First-principles data

Formula & Symmetry & Case & Functional & Result \\
\hline
tetragonal Zn$_{4}$MgO$_{5}$ & No. 119 & uniaxial strain ∥ [001]: -2.25% & rigid-ion Morse (force field) & energy relative to the unstrained cell 0.697 meV/atom; uniaxial stress, positive in tension -0.784 GPa \\
hexagonal MoSSe & No. 187 & biaxially strained by -2.4% in the (0001) plane & PBE+D3(BJ) & energy relative to the unstrained cell 18.01 meV/atom; mean in-plane stress, positive in tension -6.609 GPa \\
tetragonal Hf$_{2}$SrBaO$_{6}$ & No. 123 & uniaxial strain ∥ [001]: +1% & r2SCAN & energy relative to the unstrained cell 1.297 meV/atom; uniaxial stress, positive in tension 3.116 GPa \\
SnSi3Ge4 & Pmm2 & -1% biaxial strain in the (001) plane & PBE & energy relative to the unstrained cell 1.953 meV/atom; mean in-plane stress, positive in tension -1.286 GPa \\
thenardite (Na$_{2}$SO$_{4}$) & - & +4.5% (001) biaxial strain, out-of-plane dimension fixed & PET-OMAD-S (machine-learned potential) & energy relative to the unstrained cell 12.66 meV/atom; mean in-plane stress, positive in tension 3.008 GPa \\
monoclinic Ni$_{2}$Co$_{5}$Fe$_{7}$ & No. 10 & uniaxial strain ∥ [001]: +2% & MACE-MPA-0 (machine-learned potential) & energy relative to the unstrained cell 1.689 meV/atom; uniaxial stress, positive in tension 2.209 GPa \\
cubic BAs & F-43m & -2.4% biaxial strain in the (001) plane & GFN1-xTB (tight binding) & energy relative to the unstrained cell 16.17 meV/atom; mean in-plane stress, positive in tension -8.576 GPa \\
monoclinic Sb$_{4}$OSe$_{4}$Te & No. 8 & biaxially strained by -1% in the (100) plane & PBE+D3(BJ) & energy relative to the unstrained cell 1.388 meV/atom; mean in-plane stress, positive in tension -0.838 GPa \\